Calculated properties

At the BSE on r²SCAN level, trifluorosulfonium tetrafluoroborate (Pnma) shows a sulfur K-edge XANES linear dichroic signal of 2.02 Mb and a redshift of the first sulfur K-edge peak from the conduction band onset by the Bethe-Salpeter equation of 7.8 eV.